Simulation summary

the interface of PbTi<sub>0.25</sub>Ge<sub>0.75</sub>O<sub>3</sub> with La<sub>0.5</sub>Bi<sub>0.5</sub>AlO<sub>3</sub> grown on La<sub>0.5</sub>Bi<sub>0.5</sub>AlO<sub>3</sub>(001) was studied in a dielectric-dependent hybrid with spin–orbit coupling, where its band offset VBM(PbTi<sub>0.25</sub>Ge<sub>0.75</sub>O<sub>3</sub>) − VBM(La<sub>0.5</sub>Bi<sub>0.5</sub>AlO<sub>3</sub>) equals 0.714 eV, its theoretical band gap E<sub>g</sub> of PbTi<sub>0.25</sub>Ge<sub>0.75</sub>O<sub>3</sub> equals 2.724 eV and its theoretical band gap E<sub>g</sub> of La<sub>0.5</sub>Bi<sub>0.5</sub>AlO<sub>3</sub> equals 4.173 eV.

Within a dielectric-dependent hybrid with spin–orbit coupling, the interface of PbSnO<sub>3</sub> with KTa<sub>0.75</sub>Nb<sub>0.25</sub>O<sub>3</sub> grown on NdScO<sub>3</sub>(001) is found to have a band offset VBM(PbSnO<sub>3</sub>) − VBM(KTa<sub>0.75</sub>Nb<sub>0.25</sub>O<sub>3</sub>) of 0.559 eV, a theoretical band gap E<sub>g</sub> of PbSnO<sub>3</sub> of 3.064 eV and a theoretical band gap E<sub>g</sub> of KTa<sub>0.75</sub>Nb<sub>0.25</sub>O<sub>3</sub> of 3.395 eV.